Crystal  Space group  Case  Functional  Remark  Charge transition level ε(+1/0) relative to the VBM at +2% biaxial strain in the (001) plane, most favorable defect orientation [eV]
BN  F-43m  Mg on B's site next to Si on B's site, in its lowest form at each charge  HSE  a charge isn't stable at this strain; not checked against measurements  -0.059